With r²SCAN, we obtain for an O atom (of a hydroxyl; neighbours Zn at 1.90 Å (which has 4 O), In at 2.15 Å (5 O); H at 0.989 Å; 0.99 Å from the defect) at interstitial H (charge -1; as a hydroxyl; nearest metals Zn at 2.6 Å, In at 2.8 Å, In at 2.8 Å, Zn at 2.9 Å and Zn at 3.1 Å) in low-density amorphous InGaZnO4 (4.75 g/cm³) (remark: not checked against measurements; a learned potential made the glass; it may ionize in a larger cell; metals trap two of the electrons, and in HSE06 such forms are almost never as stable as charge +1; without the cell's charged background, about 0.2 eV higher per unit of positive charge; with the core hole its sign may differ) an O 1s BE shift (initial state only) vs. mean O BE of the defect-free film of -0.40 eV and an O 1s binding energy shift without final-state effects, relative to the same atom in the absence of the defect of 0.36 eV.